Calculated properties

PBEsol run on Mn-doped (112̄2)[11̄00] symmetric tilt grain boundary in hcp Ru, 1.06 solute atoms/nm² (remark: the same calculation in r2SCAN missed its lab check; the functionals disagree on the sign) finished: segregation energy at the most favorable segregation site, referenced to the lowest-energy bulk Ru site (negative means segregation is favorable) = 0.02 eV